DFT results

* InBP2 in P-4m2, +1% biaxial strain in the (001) plane: PBE strain perpendicular to the (001) plane -0.649 %